At the r2SCAN+rVV10 level, the reaction ZrCp(NMe2)3 → Zr(C5H5)(NMe2)2* + NMe2* (dissociative adsorption) on bare, siloxane-bridged (0001) surface of α-quartz SiO2 (1.44 nm² cell) (remark: another bond may react more easily; may be largely strain) shows a change in the supercell's outward dipole moment upon forming the adsorbed products from the surface before the step of 0.65 e Å.